Computed values

Within r2SCAN meta-GGA, K2Mo6N9 (No. 189) is found to have a shear modulus G of 87 GPa and a Young's modulus of 224 GPa.
LuPdSc (No. 189) was studied in r2SCAN meta-GGA, where its shear modulus G equals 21 GPa and its Young's modulus equals 58 GPa.
AlAsSZn (No. 29) was studied in r2SCAN meta-GGA, where its shear modulus G equals 39 GPa and its Young's modulus equals 100 GPa.
Hf5Hg4N4 (No. 187) was studied in r2SCAN meta-GGA, where its shear modulus G equals 36 GPa and its Young's modulus equals 98 GPa.
Within r2SCAN meta-GGA, Al3O3(PO4) (R3m) is found to have a shear modulus G of 96 GPa.
MoO10TiV2 (No. 75) was studied in r2SCAN+U, where its shear modulus G equals 40 GPa and its Young's modulus equals 88 GPa.
Within r2SCAN meta-GGA, CsTh6Al9Si7As2 (P-6m2) is found to have a shear modulus G of 40 GPa and a Young's modulus of 103 GPa.
AuBi2Te5 (No. 166) was studied in r2SCAN+D4, where its shear modulus G equals 18 GPa and its Young's modulus equals 47 GPa.